We ran r2SCAN+rVV10 on Pt₂PdLa₂Ba (P2₁/m) and found that its enthalpy of formation is -1.0 eV atom⁻¹.
We ran r2SCAN+rVV10 on CdBe₂Ge₅As₂Te₂ (P4̄m2) and found that its enthalpy of formation is -0.2 eV atom⁻¹.
When InCdLiI₃Br (Pnma) is calculated with r2SCAN meta-GGA, the enthalpy of formation is -0.9 eV atom⁻¹.
When Fe₂O₃ (iron(III) oxide) (C2/m) is calculated with HSE06 hybrid DFT, the enthalpy of formation is -1.7 eV atom⁻¹. As measured, Fe2O3 (haematite, R-3c) has a formation enthalpy of -824.2 kJ/mol (298.15 K).
When Zn₆Si₅O₁₆ (I4̄3m) is calculated with r2SCAN meta-GGA, the enthalpy of formation is -2.4 eV atom⁻¹.
When BeLa₂O₄ (P6̄m2) is calculated with r2SCAN+rVV10, the enthalpy of formation is -3.3 eV atom⁻¹.
We ran r2SCAN meta-GGA on Ga₈Ir₇ (Pmmm) and found that its enthalpy of formation is -0.4 eV atom⁻¹.
We ran r2SCAN+rVV10 on AlBaC (R3̄m) and found that its enthalpy of formation is -0.1 eV atom⁻¹.